Cd4 Mn1 Te5 (space group I-4) by r2SCAN+rVV10 → Wulff shape elongation 1.03, Wulff shape flatness 1, dominant facet family's share of the equilibrium crystal shape (ECS) area 64 %, area-weighted mean surface energy from the Wulff construction 0.40 J/m², energy of formation of a 5 nm nanocrystal -0.407 eV/atom, sphericity of the Wulff shape 0.91
Ba1 In2 Sb4 (space group Pnma) by r2SCAN+rVV10 → Wulff shape elongation 1.16, Wulff shape flatness 1.14, dominant facet family's share of the equilibrium crystal shape (ECS) area 26 %, area-weighted mean surface energy from the Wulff construction 0.56 J/m², energy of formation of a 5 nm nanocrystal -0.353 eV/atom, sphericity of the Wulff shape 0.928
N4 Sc4 Zr1 (space group R-3m) by r2SCAN → Wulff shape elongation 1, Wulff shape flatness 1.093, dominant facet family's share of the equilibrium crystal shape (ECS) area 83 %, area-weighted mean surface energy from the Wulff construction 1.41 J/m², energy of formation of a 5 nm nanocrystal -1.734 eV/atom, sphericity of the Wulff shape 0.84
TaBO4 (space group I41/amd) by r2SCAN → Wulff shape elongation 1, Wulff shape flatness 1.58, area-weighted mean surface energy from the Wulff construction 1.051 J/m², energy of formation of a 5 nm nanocrystal -2.848 eV/atom, sphericity of the Wulff shape 0.84
C4 Fe1 Y2 (space group Ibam) by r2SCAN → Wulff shape elongation 1.44, Wulff shape flatness 1.28, dominant facet family's share of the equilibrium crystal shape (ECS) area 38 %, area-weighted mean surface energy from the Wulff construction 1.34 J/m², energy of formation of a 5 nm nanocrystal -0.200 eV/atom, sphericity of the Wulff shape 0.87
Hf1 Mg2 Sc2 (space group I4/mmm) by r2SCAN → Wulff shape elongation 1, Wulff shape flatness 1.41, dominant facet family's share of the equilibrium crystal shape (ECS) area 34 %, area-weighted mean surface energy from the Wulff construction 1.12 J/m², energy of formation of a 5 nm nanocrystal 0.182 eV/atom, sphericity of the Wulff shape 0.90
Cr4 In1 Li1 S8 (space group F-43m) by r2SCAN → Wulff shape elongation 1, Wulff shape flatness 1, dominant facet family's share of the equilibrium crystal shape (ECS) area 69 %, area-weighted mean surface energy from the Wulff construction 0.629 J/m², energy of formation of a 5 nm nanocrystal -1.001 eV/atom
As2 Eu1 Ti1 (space group R-3m) by r2SCAN → Wulff shape elongation 1.04, Wulff shape flatness 1, dominant facet family's share of the equilibrium crystal shape (ECS) area 100 %, area-weighted mean surface energy from the Wulff construction 0.603 J/m², energy of formation of a 5 nm nanocrystal -1.112 eV/atom, sphericity of the Wulff shape 0.81
Pt3 Sc4 Zn1 (space group R-3m) by r2SCAN → Wulff shape elongation 1.01, Wulff shape flatness 1, area-weighted mean surface energy from the Wulff construction 1.325 J/m², energy of formation of a 5 nm nanocrystal -0.916 eV/atom, sphericity of the Wulff shape 0.95
two-layer pseudowollastonite (CaSiO3) by r2SCAN → Wulff shape elongation 1.28, Wulff shape flatness 1.14, dominant facet family's share of the equilibrium crystal shape (ECS) area 27 %, area-weighted mean surface energy from the Wulff construction 0.939 J/m², energy of formation of a 5 nm nanocrystal -3.157 eV/atom, sphericity of the Wulff shape 0.90
Ni2Ge (space group P63/mmc) by r2SCAN → Wulff shape elongation 1.02, Wulff shape flatness 1, dominant facet family's share of the equilibrium crystal shape (ECS) area 31 %, area-weighted mean surface energy from the Wulff construction 1.53 J/m², energy of formation of a 5 nm nanocrystal -0.092 eV/atom, sphericity of the Wulff shape 0.96
In2 La4 N1 (space group I4/mmm) by r2SCAN+rVV10 → Wulff shape elongation 1, Wulff shape flatness 1.544, dominant facet family's share of the equilibrium crystal shape (ECS) area 35 %, area-weighted mean surface energy from the Wulff construction 0.83 J/m², energy of formation of a 5 nm nanocrystal -0.619 eV/atom, sphericity of the Wulff shape 0.91